Calculated properties

According to rev-vdW-DF2, MoOCl4 on the bare iridium (111) surface (coverage 0.98 per nm², intact) (remark: the same calculation in r2SCAN+rVV10 missed its lab check; partly dissociated, with a bond stretched by over 18%; at best metastable, as a reacted form is lower in r2SCAN+rVV10) has a binding energy to the surface (negative if bound) of -2.90 eV.

According to ωB97M-V//r²SCAN+rVV10, N2H4 adsorbed on dehydrated a-SiO2 with strained, exposed Si sites and a free OH density of 1.4 nm⁻² (coverage 0.69 per nm², intact) (remark: the same calculation in r2SCAN+rVV10 missed its lab check; one small patch, and a learned potential made the glass; the surface is metastable, as it has a lower form) has a binding energy to the surface (negative if bound) of -1.74 eV.

According to rev-vdW-DF2//r²SCAN+rVV10, SiH4 adsorbate on Si(111) with a complete Si–Cl termination layer (coverage 0.87 per nm², intact) (remark: not checked against measurements) has a binding energy to the surface (negative if bound) of -0.14 eV.

At the RPBE-D3//r²SCAN+rVV10 level, AlMe3 adsorbed on amorphous HfO2 with 6.7 OH per nm² (coverage 0.84 per nm², intact) (remark: not checked against measurements; one small patch, and a learned potential made the glass; counts from the monomer, though the vapour can be largely dimers; a bond of the surface opens) shows a binding energy to the surface (negative if bound) of -1.35 eV.

At the r²SCAN+rVV10//rev-vdW-DF2 level, atomic Cl adsorbed on Si-terminated tetragonal MoSi2(112) precovered with 3.2 CH per nm² (1.24 nm² cell) (remark: the same calculation in rev-vdW-DF2 missed its lab check on clean surfaces) shows a ΔE_ads (negative for stable adsorption) of -4.10 eV and a coverage-induced change in adsorption energy from the clean surface (positive if weaker) of -0.23 eV.

According to r²SCAN+rVV10//rev-vdW-DF2, CH3CH2CH2CH3 adsorbed on Si-terminated C54-TiSi2(111) (remark: the same calculation in rev-vdW-DF2 missed its lab check) has a ΔE_ads (negative for stable adsorption) of -0.37 eV and a formation energy with CH4(g) and H2(g) as reference states of 1.85 eV.

According to rev-vdW-DF2//r²SCAN+rVV10, SiCl4 on non-crystalline Si3N4 with surface densities of 4.3 NH2 and 4.3 NH per nm² (coverage 0.86 per nm², intact) (remark: not checked against measurements; one small patch, and a learned potential made the glass; the surface is metastable, as it has a lower form; a bond of the surface opens) has a binding energy to the surface (negative if bound) of -0.90 eV.

At the r²SCAN+rVV10 level, SiMe3(NMe2) adsorbed on bare Cu(100) (coverage 0.99 per nm², intact) (remark: this method missed its lab check) shows a binding energy to the surface (negative if bound) of -1.08 eV.

At the rev-vdW-DF2//r²SCAN+rVV10 level, C2H4 on clean InP(110) (coverage 0.68 per nm², intact) (remark: the same calculation in r2SCAN+rVV10 missed its lab check) shows a binding energy to the surface (negative if bound) of -0.48 eV.

According to r²SCAN+rVV10, AlMe2Cl adsorbed on bare monoclinic ZrO2(001) (coverage 0.93 per nm², intact) (remark: not checked against measurements; counts from the monomer, though the vapour can be largely dimers; the surface is metastable, as it has a lower form; at best metastable, as a reacted form is lower in r2SCAN+rVV10; a bond of the surface opens) has a binding energy to the surface (negative if bound) of -3.23 eV.

According to vdW-DF2, BCl3 adsorbed on bare NiAl(110) (coverage 1.08 per nm², intact) (remark: the same calculation in r2SCAN+rVV10 missed its lab check) has a binding energy to the surface (negative if bound) of 0.01 eV.

According to RPBE//rev-vdW-DF2, SiF2 on Mo(321) (remark: the same calculation in rev-vdW-DF2 missed its lab check) has a ΔE_ads (negative for stable adsorption) of -2.39 eV and a formation energy w.r.t. HF(g) + SiH4(g) + H2(g) of -3.27 eV.

According to r²SCAN+rVV10, PH3 on the bare (010) surface of orthorhombic NiSi (Pnma, b the shortest lattice parameter) (coverage 0.89 per nm², intact) (remark: not checked against measurements; the thin slab distorts; the surface is metastable, as it has a lower form; at best metastable, as a reacted form is lower in r2SCAN+rVV10) has a binding energy to the surface (negative if bound) of -1.28 eV.

At the RPBE-D3//r²SCAN+rVV10 level, SiH3(NiPr2) adsorbed on 4H-SiC(0001) with monolayer H termination of the top Si atoms (coverage 1.02 per nm², intact) (remark: not checked against measurements) shows a binding energy to the surface (negative if bound) of -0.44 eV.

According to RPBE//rev-vdW-DF2, CH3Cl on a ScSi(010) surface terminated by both Sc and Si atoms (indexed with c < a < b) (remark: the same calculation in rev-vdW-DF2 missed its lab check; the program warned about an electronic state) has a ΔE_ads (negative for stable adsorption) of -0.15 eV and a formation energy w.r.t. CH4(g) + HCl(g) + H2(g) of 0.79 eV.

According to HSE06-D3//r²SCAN+rVV10, ZnMe2 adsorbed on amorphous Al2O3 with 7.2 OH per nm² (coverage 0.90 per nm², intact) (remark: not checked against measurements; one small patch, and a learned potential made the glass; the surface is metastable, as it has a lower form) has a binding energy to the surface (negative if bound) of -0.91 eV.

At the r²SCAN+rVV10 level, NH3 adsorbed on fluorinated bixbyite Y2O3(111) with 9.3 F per nm² (coverage 0.52 per nm², intact) (remark: not checked against measurements; one of several forms of this termination) shows a binding energy to the surface (negative if bound) of -1.01 eV.

At the RPBE-D3//r²SCAN+rVV10 level, Mo(C6H6)2 adsorbed on bare Cu2O(111) (coverage 0.81 per nm², intact) (remark: not checked against measurements; at best metastable, as a reacted form is lower in r2SCAN+rVV10) shows a binding energy to the surface (negative if bound) of -1.35 eV.

At the RPA@PBEsol//r²SCAN+rVV10 level, HF adsorbed on a diamond (111) slab with each outermost C capped by one H (coverage 1.14 per nm², intact) (remark: not checked against measurements) shows a binding energy to the surface (negative if bound) of -0.03 eV.

According to HSE06-D3//r²SCAN+rVV10, pyridine adsorbed on fluorinated wurtzite ZnO(10-10), with 11.9 F per nm² (coverage 0.75 per nm², intact) (remark: not checked against measurements; the surface is metastable, as it has a lower form; a bond of the surface opens) has a binding energy to the surface (negative if bound) of -1.54 eV.

At the ωB97M-V//r²SCAN+rVV10 level, SiH2Cl2 on hydroxylated β-phase Ga2O3(010), 5.8 terminal and 5.8 bridging OH per nm² (coverage 0.73 per nm², intact) (remark: not checked against measurements; at best metastable, as a reacted form is lower in r2SCAN+rVV10; a bond of the surface opens) shows a binding energy to the surface (negative if bound) of -0.89 eV.

At the r²SCAN+rVV10//rev-vdW-DF2 level, CH3 adsorbed on Al-terminated RuAl(100) (remark: the same calculation in rev-vdW-DF2 missed its lab check) shows a ΔE_ads (negative for stable adsorption) of -2.12 eV and a formation energy with CH4(g) and H2(g) as reference states of 0.22 eV.

According to RPBE-D3//r²SCAN+rVV10, O3 on fluorinated r-SnO2(110) with terminal and bridging F densities of 4.7 and 4.7 nm⁻² (coverage 0.78 per nm², intact) (remark: not checked against measurements; depends on the slab's thickness) has a binding energy to the surface (negative if bound) of -0.14 eV.

According to r²SCAN+rVV10, atomic oxygen on the bare Re(0001) surface (coverage 0.95 per nm²) (remark: this method missed its lab check) has a binding energy to the surface (negative if bound) of -6.74 eV and an adsorption energy relative to ½ O2 of -3.90 eV.

At the RPBE//rev-vdW-DF2 level, N2(ads) on Si-terminated WSi2(112), tetragonal phase (remark: the same calculation in rev-vdW-DF2 missed its lab check) shows a ΔE_ads (negative for stable adsorption) of 0.06 eV and a formation energy with NH3(g) and H2(g) as reference states of 1.67 eV.

According to RPBE//rev-vdW-DF2, AlF/Al3Ti(110) (Al-terminated) (remark: the same calculation in rev-vdW-DF2 missed its lab check) has a ΔE_ads (negative for stable adsorption) of -1.65 eV and a formation energy referenced to solid Al and gas-phase HF and H2 of -1.60 eV.

At the RPA@PBEsol//r²SCAN+rVV10 level, adsorbed SiH2Cl2 on unpassivated Ge(100) with a p(2×2) buckled-dimer reconstruction (coverage 0.78 per nm², intact) (remark: not checked against measurements; at best metastable, as a reacted form is lower in r2SCAN+rVV10) shows a binding energy to the surface (negative if bound) of -0.34 eV.

At the RPBE-D3//r²SCAN+rVV10 level, GaMe3 adsorbed on amorphous InGaZnO4 with 6.9 OH per nm² (coverage 0.86 per nm², intact) (remark: not checked against measurements; one small patch, and a learned potential made the glass; the surface is metastable, as it has a lower form; at best metastable, as a reacted form is lower in r2SCAN+rVV10) shows a binding energy to the surface (negative if bound) of -0.96 eV.

At the r²SCAN+rVV10//rev-vdW-DF2 level, RhCl(CO)2 adsorbed on Rh(111) with an B precoverage of 23.8 nm⁻² (1.01 nm² cell) (remark: the same calculation in rev-vdW-DF2 missed its lab check on clean surfaces; the surface itself rearranges; an adsorbed state may be short-lived; it may split as it lands; the layer has a lower arrangement that the search missed; the slab's lower magnetic state isn't used) shows a ΔE_ads (negative for stable adsorption) of -4.34 eV and a coverage-induced change in adsorption energy from the clean surface (positive if weaker) of -0.21 eV.

According to r²SCAN+rVV10, MeSH adsorbed on a free monolayer of MoS2 (coverage 0.72 per nm², intact) (remark: not checked against measurements) has a binding energy to the surface (negative if bound) of -0.27 eV.

According to r²SCAN+rVV10, BuNH2 adsorbed on Co(0001), with a full layer of H in fcc hollows (coverage 1.19 per nm², intact) (remark: not checked against measurements) has a binding energy to the surface (negative if bound) of -0.59 eV.

At the rev-vdW-DF2 level, RuCp2 adsorbed on bare θ-TaN(0001), ending in Ta (coverage 1.12 per nm², intact) (remark: the same calculation in r2SCAN+rVV10 missed its lab check; partly dissociated, with a bond stretched by over 18%; the surface is metastable, as it has a lower form) shows a binding energy to the surface (negative if bound) of -4.06 eV.